Computed values

Formula & Symmetry & Case & expt. & Theory & Remark & Result \\
\hline
Ga₃BNAs₃ & Amm2, orthorhombic & - & - & r2SCAN+SOC & doubtful: it includes the strain energy of another functional's geometry & E_f -0.24 eV/atom \\
Pb₅S₂Se₂Te & R3m, rhombohedral & under uniaxial strain of +2% in the [0001] direction & - & DFT (r2SCAN) & doubtful: the cell may not be fully relaxed & computed minimum vertical band gap 0.778 eV \\
B2Al2NAsP2 & C2 & - & - & MS1 & - & E_f -0.44 eV/atom \\
MgSiO₃ & P2₁/m, monoclinic & - & MgSiO3 (enstatite, Pbca): band gap 8.8 eV (300 K, normal-incidence specular reflectance) & GW (G₀W₀@r2SCAN) & - & computed electronic band gap 8.18 eV \\